First-principles data

orthorhombic Ba₃Al₂Sn₂(011) (Immm, #71), top layer Ba, then Sn by DFT-r2SCAN -> vacuum work function 2.3 eV